DFT results

formula, space group, case, theory, remark, result
orthorhombic NiSi, No. 62, "randomly distributed C interstitials, 6.2 per 100 lattice sites, begun on the site that a DFT search chose", PBEsol, "the interstitials may not be on their most stable site; a cell changed shape, which a film might not allow; not fully relaxed", "root-mean-square displacement of the atoms from their lattice sites 0.20 Å; largest principal strain against the perfect crystal at equal volume (in any cell, uncertain by up to 2 points) 4.1 %; mean number of Si neighbors of an interstitial 2.8; mean number of Ni neighbors of an interstitial 3"
trigonal Ta2N, No. 164, "randomly distributed substitutional Cl on N sites, 12.1 per 100 lattice sites, or 36% of the N sites", PBEsol, "the lattice partly rebuilt itself on relaxing; a cell changed shape, which a film might not allow; not fully relaxed", "root-mean-square displacement of the atoms from their lattice sites 0.60 Å; largest principal strain against the perfect crystal at equal volume (in any cell, uncertain by up to 2 points) 16.0 %"